Computed values

Er₂Ra₃O₅I₂ [No. 139] / r2SCAN (remark: 4f moments left out) / total magnetic moment per atom: 0.00 Bohr magnetons per atom
Mo₅Fe₅Sr₉NaO₃₀ [No. 82] / r²SCAN+U / total magnetic moment per atom: 0.00 Bohr magnetons per atom
Hf₃N [No. 194] / r2SCAN / total magnetic moment per atom: 0.00 Bohr magnetons per atom
PtRbSi [No. 62] / r2SCAN / total magnetic moment per atom: 0.00 Bohr magnetons per atom
ZrTaCu [P4/nmm] / r2SCAN / total magnetic moment per atom: 0.00 Bohr magnetons per atom
TbSeBr [No. 59] / rev-vdW-DF2 (remark: 4f moments left out) / total magnetic moment per atom: 0.00 Bohr magnetons per atom
Cu₈Rb₃Se₆ [No. 12] / r²SCAN+rVV10 / total magnetic moment per atom: 0.00 Bohr magnetons per atom
Co₃Lu [No. 221] / r2SCAN / total magnetic moment per atom: 0.94 Bohr magnetons per atom
tetrapotassium orthosilicate [No. 14] / r²SCAN+rVV10 / total magnetic moment per atom: 0.00 Bohr magnetons per atom
Zn₄Pt₄La₃ [No. 71] / r²SCAN+rVV10 / total magnetic moment per atom: 0.00 Bohr magnetons per atom
Al₂₁Ni₁₀Ho₄ [No. 12] / r2SCAN (remark: 4f moments left out) / total magnetic moment per atom: 0.00 Bohr magnetons per atom
Al₇AgSr₂ [No. 99] / r2SCAN / total magnetic moment per atom: 0.00 Bohr magnetons per atom